Formula  Symmetry  Theory  Remark  Formation energy [eV atom⁻¹]
ordered ZnSe₀.₂₅Te₀.₇₅  R3m  PBEsol  -  -0.45
AlBr2I  P63/mmc  r2SCAN  -  -0.54
Mg2BeHgZn2Te6  C2  HSE06  -  -0.66
LaSrMgIn  F-43m  optB86b-vdW  doubtful: it includes the strain energy of another functional's geometry  -0.30
MgSnCu₃Ag intermetallic  R3m  PBEsol  -  -0.09
rubidium aluminum oxide RbAlO₂  I4̄2d  N12  -  -2.51
WTiZrSnS₈  P1̄  r2SCAN+D3(BJ)-ATM  -  -1.12
Sn₂Hg₄Se₅Te  P3m1  LDA  doubtful: it includes the strain energy of another functional's geometry  -0.12
Ag₄Al₄S₅O₃  P1  r2SCAN  -  -1.35
Sc₂SeTe₂  R3̄m  optPBE-vdW  -  -1.38
HfAu intermetallic  P4/nmm  PBEsol  -  -0.57
CsCaH₂F  P4/mmm  HSE06  doubtful: it includes the strain energy of another functional's geometry  -1.49
Mg₂Nb₂Ti intermetallic  I4/mmm  PBEsol  -  0.15
HfMoGaC  P-3m1  AM05  -  -0.51
Mg2LiNi  P4/mmm  TPSS  -  -0.01
Sr2Y2O5  C2/m  r2SCAN  -  -3.44
gold tin antimonide Au₃SnSb₂  I4/mmm  PBEsol  -  -0.10
Cu2HgGeTeSSe2  P1  PET-OMAD-S (machine-learned potential)  -  -0.21
ordered Ga₀.₆₂₅Al₀.₃₇₅Sb  P3m1  PET-OMat-S (machine-learned potential)  -  -0.14
ordered VGe₀.₂₅Sn₀.₇₅  Amm2  r2SCAN+rVV10  -  0.43
CoSbS  Pca2₁  PBEsol  -  -0.45
Zr₂AgCu intermetallic  P4/mmm  SOGGA  -  -0.07
CaLaPt intermetallic  Cmcm  r2SCAN  -  -0.84
tungsten tantalum nitride WTaN₂  P3m1  HSE06  -  -0.31